Simulation summary

compound & symmetry & case & theory & computed electronic band gap [eV] \\
\hline
Cs2NaCrF6 & Fm-3m & (110) surface, 9.2 Å film & HSEsol & 5.0 \\